DFT results

With r2SCAN on HSE06 geometries, we obtain for a F interstitial in InGaZnO4 [P2/m] (Ga and Zn ordered in rows, charge 0, spin 1/2, about Cs symmetry, nucleus: Ga with 5 O at 1.94 to 2.11 Å and 1 F at 2.03 Å, 4.26 Å from the atom with the most spin) a CQ(⁶⁹Ga) of 6.03 MHz and a Voronoi atomic spin population ρ of 0.000 electrons.
Calculations on a defect pair of Ga-site Al and a vacancy on the Ga sublattice in alpha-GaN (charge 0, spin 3/2, about Cs symmetry, nucleus: Ga with 4 N at 1.91 to 1.96 Å, 3.83 Å from the atom with the most spin, mean of 2 alike) with r2SCAN on HSE06 geometries (remark: the sign means little, as η is near 1) yield a CQ(⁶⁹Ga) of 8.18 MHz.
With PBEsol on HSE06 geometries, we obtain for a vacancy of O in beta-Ga2O3 [C2/m] (charge +1, spin 1/2, on the O site with 3 Ga at a mean 1.91 Å, about Cs symmetry, nucleus: Ga with 5 O at 1.90 to 2.03 Å, 3.49 Å from the atom with the most spin, mean of 2 alike) (remark: this charge is never the stable one) a CQ(⁶⁹Ga) of 27.6 MHz and a Voronoi atomic spin population ρ of 0.062 electrons.